Task: estimate the r²SCAN result for strontium stannate in #221 (20 GPa).
Answer: electron band mass 0.27 m₀

Task: estimate the GGA-PBE result for Ni2GeSi in P4/mmm.
Answer: ΔE$_{f}$ -0.20 eV atom⁻¹

Q: What does r²SCAN give for GeO$_{8}$Si$_{3}$ in #5 (+1.2% equibiaxial strain in (001))?
A: The average volume per atom is 14.8 Å^3/atom.

Task: estimate the GGA-PBE result for rutile tin dioxide in #136 (+3% biaxial strain parallel to (001), zero out-of-plane strain).
Answer: softest optical mode frequency at q = 0 (negative if unstable) 127.0 1/cm

Task: estimate the GGA-PBEsol result for Hg$_{2}$Ta in #65.
Answer: crystal density 16.63 g cm⁻³, mean distance to the closest neighbouring atom 2.878 angstrom, lattice constant a 3.861 angstrom, unit cell dimension b 13.31 angstrom, c-axis length 4.522 angstrom and average of the 12 shortest interatomic distances from the Hg site 3.037 angstrom

Q: What does GGA-PBEsol give for MgO$_{4}$Zn$_{3}$ in #156 (-2% equibiaxial strain in (0001))?
A: The lattice constant a is 3.186 angstrom, the c-axis length is 10.58 angstrom, the crystal density is 5.080 g cm⁻³, the mean distance to the closest neighbouring atom is 1.960 angstrom, the shortest center-to-vertex distance in the Mg coordination polyhedron is 1.945 angstrom and the first-shell Mg bond distance (max.) is 1.972 angstrom.

Task: estimate the AM05 result for Se$_{2}$Te$_{3}$Zn$_{5}$ in #119 (under uniaxial strain of +3% in the [001] direction).
Answer: calculated smallest direct gap 0.752 eV

Q: What does GGA-PBEsol give for MoSi$_{4}$Ti in #22 (uniaxial [100] strain of +2%, laterally clamped)?
A: The mean distance to the closest neighbouring atom is 2.515 angstrom, the shortest center-to-vertex distance in the Ti coordination polyhedron is 2.544 angstrom and the first-shell Ti bond distance (max.) is 3.183 angstrom.